Simulation summary

crystal & case & functional & remark & result \\
\hline
F-43m CdSe(110) on I-42d AgAlTe2(110), fit 3 & - & r2SCAN+rVV10 & - & W$_{sep}$ 0.29 J/m²; closest approach of atoms across the junction 2.46 angstrom; interface dipole barrier -0.02 eV \\
N in place of Ge at the interface of NiGe(010) on Ge(001) & 1.55×10¹⁴ per cm² & r2SCAN & another sort of site lies lower; an idealized interface; this method failed its lab check & interfacial segregation energy (Ge bulk reference) -1.80 eV; interfacial segregation energy relative to bulk NiGe -1.85 eV; partition energy in NiGe relative to Ge 0.06 eV \\